First-principles data

When MoTe2 (P63/mmc) is measured, a = 3.519, c = 13.964 Å (2H, slightly Te-deficient, MoTe2-x with x 0.01 to 0.1) and the density is 7.7 g/cm³ (hexagonal, 298 K).
Task: estimate the rev-vdW-DF2 result for 2H-MoTe2 [P63/mmc].
Answer: lattice constant a 3.549 Å, unit-cell edge length c 14.10 Å, crystallographic density Dx 7.580 g/cm^3, average nearest-neighbor distance 2.739 Å and average interlayer spacing 7.051 Å